Simulation summary

F-covered AlN(0001) (3 F per 4 topmost Al), C atom (bonded to H, N and C; C-N 1.35 Å, C-C 1.38 Å) of intact adsorbed pyridine, θ = 1.00 nm⁻²; PBEsol ΔSCF on r²SCAN+rVV10 geometries (remark: not checked against measurements; the slab has an unscreened polarization field; a bond of the surface opens); C 1s CLS vs. C bound to H, N and another C in gas-phase C5H5N: 0.12 eV
beta-N<sub>4</sub>Si<sub>3</sub>, defect pair of a hafnium-for-silicon substitution and a carbon-for-silicon substitution (Hf<sub>Si</sub>–C<sub>Si</sub>), μ<sub>tot</sub>(q = -2) = 0 μB, μ<sub>tot</sub>(q = -3) = 1 μB; DFT (r2SCAN) (remark: it has rearranged away from the named sites); total mass-weighted distortion ΔQ (-2/-3): 1.24 amu^½ Å; largest single-atom relaxation between charge states -2 and -3: 0.14 Å
ZrSiO4 (space group I41/amd), P on Si's site, charge -2, spin 1/2, about C1 symmetry, nucleus: O with 1 P at 1.83 Å and 2 Zr at 2.04 to 2.09 Å, 1.83 Å from the atom with the most spin; DD-PBE0 on HSE06 geometries (remark: this charge is never the stable one); ¹⁷O isotropic hyperfine coupling constant: -124 MHz; anisotropic ¹⁷O hyperfine coupling constant b (A∥ = a + 2b): -17.4 MHz; integrated spin magnetization in the atom's Voronoi volume: 0.121 electrons
La<sub>2</sub>O<sub>3</sub> in its bulk form (space group P-3m1), etch reaction 1/2 La2O3(s) + 3 HCl(g) + 2 CO(g) → LaCl3(CO)2(g) + 1.5 H2O(g); HSE06-D3(BJ)//r²SCAN+rVV10 (remark: only r2SCAN+rVV10 has a lab check's verdict; the last uptake includes an O atom's return to its site); overall energy of reaction per atom etched: -0.31 eV
cubic Y2O3 (space group Ia-3), Ca on Y's site next to Ge on Y's site, charge +2, spin 1, on the Y site with 6 O at a mean 2.28 Å and the Y site with 6 O at a mean 2.28 Å, about C1 symmetry, nucleus: O with 3 Y at 2.25 to 2.35 Å, 4.65 Å from the atom with the most spin; hybrid DFT (HSE06); ¹⁷O isotropic hyperfine coupling constant: -21.1 MHz; anisotropic ¹⁷O hyperfine coupling constant b (A∥ = a + 2b): -61.4 MHz; ¹⁷O quadrupolar coupling constant C<sub>Q</sub>: -14.9 MHz; asymmetry parameter η: 0.07; integrated spin magnetization in the atom's Voronoi volume: 0.834 electrons; s contribution to the site's PAW-sphere spin magnetisation: 0.011 electrons
Si-terminated bare CoSi<sub>2</sub>(111) surface (outermost trilayer Si-Co-Si), surface Co atom (bonded to 7 Si, and to P of the adsorbate; 2.0 Å below the adsorbate-free surface's top heavy atom) beside reacted PCl3 (split into P (on Co and Si), 2 × Cl (on Si) and Cl (on Co and Si)), θ = 0.91 nm⁻²; r²SCAN+rVV10 (remark: other products may be lower); smallest bonded Co–Si distance: 2.29 Å; longest Co-Si bond distance: 2.66 Å; Co–P(ads) bond length: 2.38 Å
c-BN, cobalt-for-boron substitution (Co<sub>B</sub>), charge -1, spin 3/2, about Td symmetry, nucleus: N with 3 B at 1.50 Å and 1 Co at 1.82 Å, 1.82 Å from the atom with the most spin, mean of 4 alike; r²SCAN on HSE06 geometries (remark: in a test radical the isotropic part was over 25% off the all-electron value); ¹⁴N Fermi contact hyperfine constant: 2.58 MHz; axial part b of the ¹⁴N hyperfine interaction (A∥ = a<sub>iso</sub> + 2b): 1.95 MHz
amorphous Ga-Zn-O with Ga:Zn = 5:1, O atom (bonded to 2 Ga and 1 Zn; 3.22 Å from the defect) at an O vacancy (charge 0; the missing O was bonded to 3 Ga; nearest metals Ga at 1.5 Å, Ga at 1.5 Å, Ga at 2.0 Å, Ga at 3.2 Å and Zn at 3.3 Å); HSE06 on r²SCAN geometries (remark: such values missed their lab check; a learned potential made the glass); C_Q (e²qQ/h) of ¹⁷O: -5.09 MHz
transition state of the gas-phase ligand exchange In(CH3)3 + Si(CH3)3(N(CH3)2) → In(N(CH3)2)(CH3)2 + Si(CH3)4, S = 0 pathway; ωB97X-D3(BJ); distance between the Si and C atoms of the bond being made: 2.30 Å; BO_Mayer(Si–C) of the forming bond: 0.56
clean amorphous HfO<sub>2</sub> after replacing O with 2 F at 0.8 nm⁻², recoil ejection of HfF from the surface, whole-group outward normal kick of HfF (shared ligands counted), surface bonds 5 Hf-O + 1 F-Hf, Hf depth 1.08 Å below the highest atom, 1.19 nm² cell at 0 K; DFT (r2SCAN) (remark: not checked against measurements; a learned potential made the glass); unrelaxed removal energy of neutral HfF (all atoms fixed): 20.66 eV
zinc-blende GaAs (space group F-43m), Cu on Ga's site, net spin 1 μB at charge -1 and 0 μB at charge -2; HISS (remark: such barriers missed their lab check, and real ones can be far lower); height of the crossing point above the initial-state minimum in the configuration coordinate diagram, electron capture at q = -1: 1.90 eV; Marcus electron-capture barrier, q = -1: 2.14 eV; E<sub>b</sub> (Marcus), hole capture, q = -2: 0.48 eV
amorphous In-Ga-Zn-O (In:Ga:Zn = 5:1:6), O atom (bonded to 4 Zn; 3.37 Å from the defect) at interstitial H (charge -1; as H on metal; nearest metals Zn at 1.6 Å, Zn at 1.7 Å, In at 3.1 Å, In at 3.4 Å and Zn at 3.4 Å); HSE06 on r²SCAN geometries (remark: such values missed their lab check; a learned potential made the glass; usually not the lowest form at this charge; includes a lasting rearrangement of the glass); C_Q (e²qQ/h) of ¹⁷O: 2.95 MHz
amorphous In-Ga-Zn-O (In:Ga:Zn = 10:1:1), Ga atom (bonded to 5 O; 3.66 Å from the defect) at interstitial H (charge +1; as a hydroxyl; nearest metals In at 2.7 Å, In at 2.7 Å, In at 2.7 Å, In at 3.2 Å and In at 3.2 Å); DFT (r2SCAN) (remark: not checked against measurements; a learned potential made the glass; the structure isn't a minimum in HSE06; without the cell's charged background, about 0.2 eV higher per unit of positive charge; with the core hole its sign may differ); initial-state Ga 1s core-level binding energy shift relative to the Ga average in the defect-free film: -0.30 eV; initial-state gallium 1s core-electron binding energy minus that of the same atom without the defect: 0.07 eV
hydroxylated monoclinic ZrO2(-111), with 4.5 bridging OH per nm², Si atom (bonded to H and 3 Cl, and to 2 O of the surface) of intact adsorbed SiHCl3, coverage 0.75 per nm²; r²SCAN on r²SCAN+rVV10 geometries (remark: at best metastable, as a reacted form is lower; a bond of the surface opens); ground-state partial charge on Si from Bader analysis: 2.94 e; Si Bader charge (core-hole state, incl. hole charge): 2.39 e; core-hole-induced increase in the adsorbate's Bader electron count (overestimates CT): 0.41
the gas-phase ion-pair formation e⁻ + Fe(C6H6)(C4H6) → Fe(C6H6)⁻ + 1,3-C4H6⁺ + e⁻, ligand: butadiene; r²SCAN-D4//ωB97X-D3(BJ) (remark: not checked against measurements; the double hybrid and the other functionals disagree; a ground state's spin is unsure); thermochemical threshold E<sub>th</sub>(0 K): 10.73 eV
NSc (space group Fm-3m, no. 225), shear plane (111), shear direction [11-2], remaining stresses zero; DFT (r2SCAN) (remark: past the first instability in r2SCAN); interatomic distance of the most elongated Sc-N neighbor pair at 31.5% applied shear strain: 2.520 Å; interatomic distance of the most elongated Sc-N neighbor pair at 35% applied shear strain: 2.561 Å; interatomic distance of the most elongated Sc-N neighbor pair at 38.5% applied shear strain: 2.604 Å; interatomic distance of the most elongated Sc-N neighbor pair at 42% applied shear strain: 2.648 Å; interatomic distance of the most elongated Sc-N neighbor pair at 45.5% applied shear strain: 2.694 Å; interatomic distance of the most elongated Sc-N neighbor pair at 49% applied shear strain: 2.741 Å
amorphous In-Ga-O with In:Ga = 2:1, O atom (bonded to 3 In and 1 Ga; to 2 In and 1 Ga without the defect; 3.09 Å from the defect) at an O vacancy holding one H (charge +1; as H on metal; the missing O was bonded to 1 In and 2 Ga; nearest metals In at 1.6 Å, Ga at 1.9 Å, Ga at 3.2 Å, In at 3.2 Å and Ga at 3.3 Å); LAK on r²SCAN geometries (remark: such values missed their lab check; a learned potential made the glass; includes a lasting rearrangement of the glass); C_Q (e²qQ/h) of ¹⁷O: 2.47 MHz
hydroxylated α-Al2O3(0001), with 15.3 bridging OH per nm², band of the O-H stretch of hydrogen-bonded OH bonded to two Al (the lower in wavenumber of 2 such; one mode per cell) at the reacting site after the step O-H* + MoOCl4 → O-MoOCl3* + HCl, 1.4 nm² cell; DFT (PBEsol) (remark: not checked against measurements; the product may have lower forms; rough, from few k-points); infrared band strength per cell, summed over the two in-plane axes: 530 km/mol
Si(100)-(2×1), with one H on each dimer atom, C atom (in C5H7CuO2; bonded to H and 2 C) of the adsorbed product of the step Si-H* + Cu(acac)2 → Si-Cu(acac)* + Hacac, coverage 0.85 per nm²; r²SCAN ΔSCF on r²SCAN+rVV10 geometries (remark: its lab check passed, but had no case like this; the product may have lower forms); C 1s BE (vs. E<sub>vac</sub> of the adsorbate-free surface, one-point calibration to experiment): 288.58 eV
Si<sub>2</sub>Ti (space group Cmcm, no. 63), free-standing 1.36 nm diameter [100] nanowire, 36 atoms per unit cell, composition Ti<sub>12</sub>Si<sub>24</sub>; DFT (r2SCAN) (remark: magnetic here, unlike the bulk, perhaps spuriously; functionals differ widely on its moments; its moments gain little, and may vanish with more k-points); max. site magnetic moment: 0.30 μ_B; minimum atomic magnetic moment m<sub>min</sub> (negative when opposite to the largest moment): -0.02 μ_B; net total of the atom-resolved magnetic moments (36-atom cell): 0.82 μ_B
dissociation SiCl<sub>4</sub>* → SiCl<sub>3</sub>* + Cl* on the mixed Ru/Si-terminated RuSi(110) surface (CsCl structure) precovered with 16.5 Ru atoms per nm², simulation cell of 0.97 nm² in the surface plane; rev-vdW-DF2 (remark: the program warned about an electronic state; the saddle is mainly another motion than the bond's breaking; DFT didn't follow the whole path; further bonds break past the saddle); stretched Cl-Si bond length in the TS geometry (bond breaking): 2.08 Å; rigid-slab imaginary frequency at the first-order saddle point, given as a positive number: 85 cm^-1; transition-state net Bader charge of the adsorbate: -0.04 e; E<sub>ZPE</sub>(TS) − E<sub>ZPE</sub>(IS): -0.01 eV
the reaction Ni(iPr-amd)2* → Ni(iPr-amd)* + iPr-amd* on Ni/Si-terminated NiSi(111) precovered with 3.9 CH3 per nm², 1.54 nm² cell, iPr-amd: N,N'-diisopropylacetamidinate; optB88-vdW//rev-vdW-DF2 (remark: the same calculation in rev-vdW-DF2 missed its lab check on clean surfaces' barriers; the surface itself rearranges; the layer rearranges into a higher form than its reference, and a lower one may exist; a lower path may have been missed; any barrier to entering the layer is left out); transition-state energy relative to the gas-phase reactant: -1.17 eV
Ge (space group Fd-3m, no. 227), ordered alloy with C on 1 of 16 Ge sites, charge-neutral Ge<sub>15</sub>C cell with F-43m symmetry, sheared on the (111) plane in the [11-2] direction, remaining stresses relaxed to zero; DFT (r2SCAN); relative change in shear-plane spacing at 21% shear strain: 0.4 %; relative change in shear-plane spacing at 24.5% shear strain: 0.4 %; relative change in shear-plane spacing at 28% shear strain: 0.3 %; relative change in shear-plane spacing at 31.5% shear strain: 0.1 %; relative change in shear-plane spacing at 35% shear strain: 0.0 %
dissociation of adsorbed CH<sub>3</sub>CH<sub>2</sub>OH to adsorbed CH<sub>3</sub>CHOH and H on Ru(0001) with 2.5 preadsorbed acetylacetonate ligands per nm², 1.59 nm² cell, acac: acetylacetonate; rev-vdW-DF2 (remark: not checked against measurements); energy of reaction with all species adsorbed separately: 0.07 eV